DFT results

Calculations on the Cl_S-N_S associate in 2H-molybdenum(IV) sulfide [P6_3/mmc] (2H structure with measured lattice constants, Cs-symmetric defect in charge state -1) with HSE06 yield a mean N–Mo distance (defect N to 3 Mo neighbours) of 1.979 Å.